Computed values

Task: estimate the r2SCAN result for trigonal Cu5O3 (space group P-3m1, no. 164).
Answer: density 5.87 g/cm³, energy above competing phases 103 meV/atom, cohesive energy 3.97 eV/atom and states at Fermi level 0.52 per eV per atom

Task: estimate the r2SCAN result for monoclinic Cs2Rb2Ge4Nb2O15 (space group C2, no. 5).
Answer: density 4.41 g/cm³, energy above competing phases 43 meV/atom and cohesive energy 5.15 eV/atom

Q: What does r2SCAN give for Lu7TiPt16Cu8 (space group P4/mmm)?
A: The density is 16.04 g/cm³, the energy above competing phases is 23 meV/atom, the cohesive energy is 5.80 eV/atom and the states at Fermi level is 0.21 per eV per atom.

Q: What does r2SCAN give for hexagonal V2Ga2C (space group P6_3/mmc, no. 194)?
A: The density is 6.43 g/cm³, the energy above competing phases is -1 meV/atom, the cohesive energy is 4.99 eV/atom and the states at Fermi level is 0.51 per eV per atom.

Task: estimate the r2SCAN result for monoclinic BiCuMo3O12 (space group P2_1/c, no. 14).
Answer: density 4.31 g/cm³, energy above competing phases 58 meV/atom and cohesive energy 5.09 eV/atom

Task: estimate the r2SCAN+rVV10 result for cubic cadmium orthosilicate (space group Fd-3m, no. 227).
Answer: density 6.46 g/cm³, energy above competing phases 109 meV/atom and cohesive energy 4.71 eV/atom

Task: estimate the r2SCAN result for trigonal BiCdSbO6 (space group P312, no. 149).
Answer: density 7.38 g/cm³, energy above competing phases 69 meV/atom and cohesive energy 3.79 eV/atom

Task: estimate the r2SCAN result for orthorhombic GaGe2As (space group Pmn2_1, no. 31).
Answer: density 5.26 g/cm³, energy above competing phases 37 meV/atom and cohesive energy 3.56 eV/atom

Task: estimate the r2SCAN result for K3TeF (space group Pm-3m).
Answer: density 3.02 g/cm³, energy above competing phases -39 meV/atom and cohesive energy 3.09 eV/atom

Q: What does r2SCAN give for Y4C7 (space group P21/c)?
A: The density is 4.59 g/cm³, the energy above competing phases is -40 meV/atom and the cohesive energy is 6.79 eV/atom.

Task: estimate the r2SCAN+rVV10 result for tetragonal CdSiTe3 (space group P4_2/mnm, no. 136).
Answer: density 5.00 g/cm³, energy above competing phases 28 meV/atom and cohesive energy 2.94 eV/atom

Q: What does r2SCAN+rVV10 give for triclinic CsTaWO5F2 (space group P1, no. 1)?
A: The density is 6.51 g/cm³, the energy above competing phases is 22 meV/atom and the cohesive energy is 6.27 eV/atom.

Task: estimate the r2SCAN result for tetragonal BaCa4S5 (space group I4/mmm, no. 139).
Answer: density 2.99 g/cm³, energy above competing phases 79 meV/atom and cohesive energy 4.88 eV/atom

Q: What does r2SCAN+rVV10 give for monoclinic LiYC3Te2 (space group P2_1/m, no. 11)?
A: The density is 4.49 g/cm³, the energy above competing phases is 36 meV/atom, the cohesive energy is 5.71 eV/atom and the states at Fermi level is 0.02 per eV per atom.

Task: estimate the r2SCAN result for double perovskite Sr2CoMoO6 (space group I4/m, no. 87).
Answer: density 5.78 g/cm³, energy above competing phases -12 meV/atom and cohesive energy 5.62 eV/atom

Q: What does r2SCAN+rVV10 give for BaLa6ThAs7S (space group P4/mmm)?
A: The density is 6.21 g/cm³, the energy above competing phases is 33 meV/atom, the cohesive energy is 5.52 eV/atom and the states at Fermi level is 0.17 per eV per atom.

Task: estimate the r2SCANh result for triclinic EuIn15Te7Se16I (space group P1, no. 1).
Answer: density 4.79 g/cm³ and energy above competing phases 33 meV/atom

Task: estimate the r2SCAN result for hexagonal YAl3C3 (space group P6_3mc, no. 186).
Answer: density 3.89 g/cm³ and cohesive energy 5.76 eV/atom

Q: What does r2SCAN+U give for cubic Ca3Fe2Si3O12 (space group Ia-3d, no. 230)?
A: The density is 3.84 g/cm³ and the energy above competing phases is -19 meV/atom.
In the lab, Ca3Fe2Si3O12 (Ia-3d) shows a density of 3.9 g/cm³ (andradite).

Q: What does r2SCAN give for Be8BCl3F16 (space group Imm2)?
A: The density is 2.06 g/cm³, the energy above competing phases is 18 meV/atom and the cohesive energy is 5.09 eV/atom.

Q: What does r2SCAN give for triclinic Ba2LaReO6 (space group P-1, no. 2)?
A: The density is 7.29 g/cm³, the energy above competing phases is 31 meV/atom, the cohesive energy is 6.08 eV/atom and the states at Fermi level is 0.21 per eV per atom.

Task: estimate the r2SCAN+rVV10 result for alpha-mercury sulfide.
Answer: density 8.11 g/cm³, energy above competing phases -158 meV/atom and cohesive energy 2.15 eV/atom
Experiment gives HgS (P3221) a density of 8.1 g/cm³ (trigonal, red, 293 K). Experiment gives HgS (phase not stated) a cohesive energy of 391 kJ/mol (heats of formation).

Task: estimate the r2SCAN result for tetragonal Ca9ReO9 (space group P4/nmm, no. 129).
Answer: density 4.38 g/cm³, energy above competing phases 74 meV/atom, cohesive energy 5.70 eV/atom and states at Fermi level 0.05 per eV per atom

Task: estimate the r2SCAN result for triclinic Ba6Sr7Hg(O2)14 (space group P-1, no. 2).
Answer: density 5.28 g/cm³ and cohesive energy 4.41 eV/atom